Simulation summary

Within LAK, In5GaNAs5 [Cm] (at 2 GPa) is found to have a calculated Eg of 0.0 eV. Cs₄HClBr₂ [P2/m] was studied in PBEsol, where its low-frequency dielectric constant equals 7. Within r2SCAN, CdSnCl₆ [P312] is found to have a formation energy of -1.2 eV per atom. Within LDA, Pt₃Co₂ [Cmmm] is found to have an average DOS within approximately ±0.2 eV of the Fermi level of 1.080 states/eV per atom, a degree of spin polarisation around EF of -58.42 % and a maximum spin magnetic moment on a single atom of 1.876 μ_B.